Computed values

| formula | space group | system | theory | remark | result |
|---|---|---|---|---|---|
| hexagonal SnAu6Pd | #187 | - | PBEsol | - | DOS near EF (about ±0.4 eV) 0.325 states/eV per atom |
| trigonal Al2Ti3HfC2 | #156 | niobium at the titanium position (site 3 of 3), 1/12 substitution | HSE06 | - | DOS near EF (about ±0.4 eV) 0.263 states/eV per atom |
| rhombohedral Al2Co3Mo3 | #155 | - | LDA | - | DOS near EF (about ±0.4 eV) 0.905 states/eV per atom |
| FeCo3Ni8 | P-31m | - | HSE06 | doubtful: the cell isn't fully relaxed | DOS near EF (about ±0.4 eV) 0.345 states/eV per atom; spin polarisation near the Fermi level -37.44 %; maximum site-projected spin moment 3.446 Bohr magnetons |